Computed values

HSE06 predicts that B4 Ni1 Zr1 (Cmmm) has a calculated band gap of 0.00 eV.